DFT results

RPBE//rev-vdW-DF2 predicts that the Langmuir–Hinshelwood reaction between Mo(NH2)F3* and H* giving Mo(NH2)F2* and HF* on Mo/N-terminated beta-Mo2N(001) (remark: this method puts whole depositions too far uphill) has a reaction energy relative to isolated adsorbed species, without coadsorbate interactions of 1.57 eV.
r²SCAN+rVV10 predicts that the reaction H* + H* → H2(g) (recombinative desorption) at facing atoms of two dimer rows (Si-H and Ge-H) on H-terminated Si(001)-(2×1) (2.36 nm² slab cell) (remark: not checked against measurements; the path was followed in a higher electronic state) has a ΔE_rxn (adsorbed products, before desorption) of 2.02 eV and a product desorption energy of 0.03 eV.
r²SCAN+rVV10 predicts that the reaction O-Hf(NEtMe)3* + NH3 → O-Hf(NH2)(NEtMe)2* + HNEtMe (co-reactant's ligand exchange; following O-H* + Hf(NEtMe)4 → O-Hf(NEtMe)3* + HNEtMe; the grafted Hf is bonded to one O and one OH of the surface) on SiO2(101) surface (α-cristobalite) bearing 4.9 OH/nm² as single silanols (1.63 nm² slab cell) (remark: not checked against measurements; other bonds change too) has an energy change on going from the separated reactants to the separated products of -1.73 eV and a product-complex energy relative to the separated reactants (products adsorbed, not yet desorbed) of -0.63 eV.
HSE06-D3(BJ)//r²SCAN+rVV10 gives the reaction Si (adatom) + Ga (top layer) → Si (top layer) + Ga (adatom) (an adatom's exchange into the top layer) on clean GaN(11-20) (1.14 nm² cell) (remark: not checked against measurements) an energy of reaction of -2.20 eV.
optB88-vdW//rev-vdW-DF2 gives CH3CCCCH* → CH2CCCCH* + H* on Mo(110) (remark: not checked against measurements) a reaction energy relative to isolated adsorbed species, without coadsorbate interactions of 0.07 eV.
RPBE//rev-vdW-DF2 gives H transfer to the surface, SiH2OC(CH3)(CHC(CH3)(O))* → SiHOC(CH3)(CHC(CH3)(O))* + H*, on Ni(111) (remark: not checked against measurements) a reaction energy relative to isolated adsorbed species, without coadsorbate interactions of -0.41 eV.
r²SCAN+rVV10 gives the reaction aniline → NHPh* + H* (by N-H scission) on bare Pt(111) (1.07 nm² cell) (remark: not checked against measurements; its electronic state is in doubt) a reaction energy from the separated reactants to the adsorbed products of -2.05 eV.
rev-vdW-DF2//r²SCAN+rVV10 predicts that the reaction C2F3O2* + H2O → CF3COOH + OH* at a full inhibitor layer of CF3COOH (bound by CF3COOH + NH2* → C2O2F3* + NH3; 3.4 per nm²) on amorphous Si3N4 with 4.3 NH2 and 4.3 NH per nm² (1.16 nm² cell) (remark: r2SCAN+rVV10 missed its lab check on layers' densities and losses; its edge-sharing tetrahedra may be unusually reactive; one patch of a glass that a learned potential made; the slab has a lower form) has a reaction energy from the separated reactants to the adsorbed products of -0.77 eV, a ΔE_r for non-interacting reactants going to non-interacting products of -0.06 eV and a by-product desorption energy of 0.71 eV.
r²SCAN+rVV10//rev-vdW-DF2 gives the BH3* + Cl* → BH2* + HCl* step on the (111) surface of Ir (remark: not checked against measurements) a reaction energy relative to isolated adsorbed species, without coadsorbate interactions of 1.33 eV.
RPBE//rev-vdW-DF2 predicts that CH3CNHCH2* → CH3CNHCH* + H* on Ru(0001) (remark: not checked against measurements) has a reaction energy relative to isolated adsorbed species, without coadsorbate interactions of -0.37 eV.
optB88-vdW//rev-vdW-DF2 predicts that the reaction cyclo[CH(CH3)CH2CH2CH2CH2]* → cyclo[C(CH3)CH2CH2CH2CH2]* + H* on Al/Sc-terminated Al3Sc(111) (remark: not checked against measurements) has a reaction energy relative to isolated adsorbed species, without coadsorbate interactions of 0.43 eV.
RPBE//rev-vdW-DF2 gives the CCCHCHCHO* + O* → CCCHCCHO* + OH* step on the (111) surface of Cu (remark: not checked against measurements) a reaction energy relative to isolated adsorbed species, without coadsorbate interactions of 0.12 eV.